With DFT-r2SCAN, we obtain for GdCu4In (1 1 1) (No. 216) (top layer 3 Cu, then Gd) a workfunction of 4.87 eV.
Calculations on YB2C (1 0 0) (No. 55) (top layer C, then B) with DFT-r2SCAN yield a workfunction of 4.50 eV.